DFT results

PET-OMAD-S (machine-learned potential) predicts that Na5Mg (#189) has a transverse speed of sound in a polycrystal of 1.853 km/s and an elastic Debye temperature of 192.8 K.